Calculated properties

crystal  space group  system  theory  remark  ΔEf [eV]
orthorhombic K2As3  No. 69  neutral As-site vacancy (V(As)) (site 1 of 2), 30-atom simulation cell, K-rich chemical potentials  PET-OMat-S+D3(BJ) (machine-learned potential)  -  -0.2
orthorhombic Sr2Zn4Ga3Ge  No. 21  neutral antisite Ge on the Ga sublattice (Ge(Ga)) (4-fold site), supercell size: 30 atoms, reference: pure elements  mBEEF  doubtful: it includes the strain energy of another functional's geometry  0.1
tetragonal SrZnSb2  No. 139  neutral antisite Zn on the Sb sublattice (Zn(Sb)) (8-fold site), supercell size: 40 atoms, reference: pure elements  BLYP  doubtful: it includes the strain energy of another functional's geometry  0.1
BaVS2O8  R-3  neutral S vacancy, 36-atom cell, from the pure elements  r²SCAN  -  1.6